Formula & Symmetry & Theory & Result \\
\hline
InSe$_3$Y & R3m, #160 & r2SCAN+rVV10 shifted to the HSE06 gap & refractive index at long wavelengths 2.60; electronic permittivity 6.77; refractive index at 589 nm 2.85; birefringence at long wavelengths 0.110; birefringence at 589 nm 0.197; onset of direct absorption at 1 per μm 1.67 eV \\
B$_2$GdIr$_2$ & Fddd, #70 & r2SCAN & log moment slope with log volume -0.04; hydrostatic bulk modulus 207 GPa \\
O$_3$SbSr & P2$_1$/c, #14 & r2SCAN & gap slope with pressure 0.8 meV/GPa; calculated gap slope with log volume -0.10 eV; calculated least direct gap slope with log volume -0.07 eV; hydrostatic bulk modulus 139 GPa \\
Al$_2$I$_8$Mg & C2/m, #12 & r2SCAN+rVV10 & electrons per atom (filled shells, Al 3p) 1.8; electrons per atom (filled shells, I 5p) 5.3; band centre from the valence band top (filled shells, I 5p) -1.53 eV \\
GeHgSe & C2/m, #12 & r2SCAN+rVV10 & nearest neighbours (Ge–Se) 2.53 Å; nearest neighbours (Hg–Hg) 2.85 Å \\
As$_2$Cl$_3$Hg$_3$Tl & Pbcm, #57 & r2SCAN+rVV10 & mean Bader charge (Tl) 0.72 e; mean Bader charge (Hg) 0.41 e; mean Bader charge (As) 0.02 e; mean Bader charge (Cl) -0.66 e \\
Y8RuAu2 & C2/m & r2SCAN & field gradient Vzz (Ru) -5.22 ×10²¹ V/m²; field gradient's asymmetry (Ru) 0.26; quadrupole coupling size (Ru) 58.0 MHz; highest NQR line (Ru) 17.2 MHz \\
F$_6$FrMn$_2$ & Fd$\bar{3}$m, #227 & r2SCAN+U & states at Fermi level with spin-orbit coupling 0.18 per eV per atom \\
Ac$_2$S$_4$Sr & I$\bar{4}$2d, #122 & r2SCAN & r2SCAN gap without the coupling 2.89 eV \\
Na4Ga2S5 & P21/c & r2SCAN shifted to the HSE06 gap & refractive index at long wavelengths 2.05; electronic permittivity 4.21; refractive index at 589 nm 2.13; birefringence at long wavelengths 0.063; birefringence at 589 nm 0.073; Abbe number 19 \\
Ta$_2$W & I4/mmm, #139 & r2SCAN & reflectance (450 nm) 49 %; reflectance (550 nm) 50 %; reflectance (633 nm) 51 %; reflectance (650 nm) 51 % \\
NiSc$_6$Se$_2$ & P$\bar{6}$2m, #189 & r2SCAN & nearest neighbours (Sc–Ni) 2.59 Å; nearest neighbours (Sc–Se) 2.87 Å \\
Zr2IrSi & Amm2 & r2SCAN & interband ε2 (3 eV) 15; interband ε2 (5 eV) 11 \\
RbSmGeS4 & P21/m & r2SCAN+rVV10 & nearest neighbours (Ge–S) 2.18 Å; nearest neighbours (Sm–S) 2.82 Å; nearest neighbours (Rb–S) 3.26 Å \\
CuLuSb$_2$ & P4/nmm, #129 & r2SCAN & formation energy -0.57 eV per atom \\
Pt$_2$SnTi & Cmcm, #63 & r2SCAN & calculated band gap 0.00 eV \\